- Hg1 Se2 Te3 Zn4 in Cm, neutral vacant selenium site (next to 1 Hg and 3 Zn), pure-element reservoirs, 30-atom supercell: PET-OMat-S+D3(BJ) (machine-learned potential) defect formation energy 1.44 eV
- As2 Cu1 Ni1 Sr2 in P-6m2, neutral vacant copper site, pure-element reservoirs, 24-atom supercell: BEEF-vdW defect formation energy 0.61 eV